Computed values

| formula | case | functional | remark | result |
|---|---|---|---|---|
| fcc Al | B interstitial, ground-state configuration along the migration path | RPBE | the same calculation in PBEsol missed its lab check | relaxation volume 10.6 Å3 |
| β-phase Ga₂O₃ (C2/m) doped on Ga sites to W/(W + Ga) = 1.67 at.% (6.3×10²⁰ W atoms/cm³) | ordered neutral dopants, site CN = 6 (O neighbors), undoped-host lattice (r2SCAN), site sym. m, w/o SOC | r2SCAN | not checked against measurements; dopant states pin the Fermi level, so the carrier count is an estimate | penetration of the Fermi level into the conduction band 0.364 eV |
| oxygen interstitial in an amorphous Al₂O₃ capacitor stack with Mo(110) electrodes | 2.1 Å from the outermost atomic plane of the electrode at interface 1, 8.9×10¹³ cm⁻² | r2SCAN | one site in one model | number of electrons the electrode gains from the defect, from Bader analysis -0.56; nearest-neighbour distance of the O atom (O–Al) 1.72 Å; Bader charge of the O atom -1.64 e |
| nonpolar orthorhombic Pbcn polymorph of HfO₂ at an Sm cation fraction of 6.25% and a compensating O-vacancy site fraction of 1.56% | 0 GPa, Hf₃₀Sm₂O₆₃ quasirandom supercell, single configuration | HSE06 on r2SCAN+rVV10 geometries | not checked against measurements; 4f levels left out | highest occupied electronic level measured from that of the polar Pca2_1 structure, with energies lined up at the anions -0.18 eV; conduction-band offset relative to the polar Pca21 phase (anion-aligned) 0.28 eV |
| cubic zinc-blende GaN with 8.33% of the cations substituted by Mg and 8.33% by Ti | 0 GPa, Ga₄₀Mg₄Ti₄N₄₈ quasirandom supercell, single configuration | r2SCAN+rVV10 | - | effective number of nearest neighbors of N 4.0; average bond distance of N to its bonded neighbors 1.951 Å |
| melt-quenched amorphous InGaZnO₄ (quench rate 3 K/ps) | O atom (bonded to 2 Ga and 2 Zn; 3.15 Å from the defect) at an O vacancy (charge 0; the missing O was bonded to 2 In, 1 Ga and 1 Zn; nearest metals Ga at 1.5 Å, Zn at 1.8 Å, In at 2.0 Å, In at 2.5 Å and Zn at 3.3 Å) | LAK on r2SCAN geometries | such values missed their lab check; a learned potential made the glass | ¹⁷O QCC (C_Q) 2.98 MHz |
| AuCu3-type Pd₃Y | - | RPBE + Boltzmann transport with electron-phonon scattering | the same calculation in r2SCAN missed its lab check on Hall coefficients for a constant mean free path | ordinary low-field Hall coefficient RH at 295 K (negative for electrons) 1.77 ×10⁻¹⁰ m³/C; lattice-scattering-limited Hall mobility at 295 K 22 cm² V⁻¹ s⁻¹ |
| CCC(C)O* fragmentation step giving CCO* + C2* on an Ru(10-11) slab | - | optB88-vdW//rev-vdW-DF2 | not checked against measurements | ΔEr (each adsorbed species calculated separately) -0.49 eV |
| a-HfO₂ (6.7 OH/nm²) | reaction [C2H3O2]* + Hf(OtBu)4 → OtBu* + [C2H3O2]Hf(OtBu)3* (Hf(OtBu)4 = tetrakis(tert-butoxo)hafnium) at a full inhibitor layer of acetic acid (bound by AcOH + OH* → C2H3O2* + H2O; 6.7 per nm²), supercell area of 1.19 nm² | rev-vdW-DF2//r2SCAN+rVV10 | not checked against measurements; from a constrained structure, not a true saddle; one patch of a glass that a learned potential made; other bonds change too | saddle-point energy relative to the isolated reactants 1.16 eV |
| a-SiO₂ (4.1 OH/nm²) | reaction O-H* + SiMe3Cl → O-SiMe3* + HCl (SiMe3Cl = chlorotrimethylsilane), at a gas pressure of 10 Pa, in a 1.45 nm² simulation cell | transition-state theory on optB88-vdW//r2SCAN+rVV10 | r2SCAN+rVV10 missed its lab check on sticking probabilities; one patch of a glass that a learned potential made; the slab has a lower form | log10 of the net rate per site in s⁻¹ at 150 °C, ignoring competing reactions -7.1; log10 of the net rate per site in s⁻¹ at 250 °C, ignoring competing reactions -5.8; log10 of the net rate per site in s⁻¹ at 350 °C, ignoring competing reactions -5.0; log10 of the net rate per site in s⁻¹ at 450 °C, ignoring competing reactions -4.4 |
| β-Si₃N₄(0001) (6.0 OH/nm², 6.0 NH/nm²) | ordered monolayer of the silanetriol C12H28O3Si (O-H* + R-Si(OH)3 → O-Si(OH)2R* + H2O, R = dodecyl), coverage 4 molecules nm⁻², 2 per surface cell | BEEF-vdW on rev-vdW-DF2 geometries | this kind of calculation missed its lab check; such changes were mostly too negative; the silanes aren't cross-linked | work function shift ΔΦ on coating (vacuum-level step, excluding band bending) -1.61 eV |
| oxidative addition Co(CO)₃(g) + SiH₂Cl₂(g) → CoH(SiHCl₂)(CO)₃(g) | - | collision-limit rate theory on ωB97M-V//ωB97X-D3(BJ) | this method missed its lab check on rates; no saddle was found, and the real rate may be far lower; may be far slower at low pressure; a second search found a slower path, over a saddle; the bond is only partly broken in the product | upper-bound log₁₀[k∞(100 °C)/(cm³ molec⁻¹ s⁻¹)] -9.5; upper-bound log₁₀[k∞(200 °C)/(cm³ molec⁻¹ s⁻¹)] -9.5; upper-bound log₁₀[k∞(300 °C)/(cm³ molec⁻¹ s⁻¹)] -9.6; upper-bound log₁₀[k∞(400 °C)/(cm³ molec⁻¹ s⁻¹)] -9.8 |